A sheet of molybdenum disulfide (uniaxially strained by +3% along a shortest lattice vector, transverse dimensions unchanged) was studied in PW91, where its ionisation energy equals 5.90 eV.
A sheet of ordered Sb₂Se₁.₅Te₁.₅ (+1.5% equibiaxial in-plane strain) was studied in PBE, where its ionisation energy equals 5.20 eV.
Within LAK, a sheet of AgInI2 (+0.8% uniaxial strain along a shortest lattice vector) is found to have an ionisation energy of 5.71 eV.
A sheet of ScSbSe₃ was studied in AM05, where its ionisation energy equals 5.55 eV.
Within PBEsol, a sheet of WSSe (+1.5% equibiaxial in-plane strain) (remark: doubtful) is found to have an ionisation energy of 5.84 eV.
A sheet of cobalt(II) bromide was studied in MS2, where its ionisation energy equals 6.49 eV.
A sheet of silver chloride was studied in PBEsol+D3(BJ), where its ionisation energy equals 6.85 eV.
A sheet of SnCdSSe (lattice fixed to that of SnGeSSe) was studied in PBE (remark: doubtful), where its ionisation energy equals 4.09 eV.